Computed values

* Ta₃VSe₁₀ [Amm2]: r²SCAN longest Se bond length in the first coordination shell 2.622 Å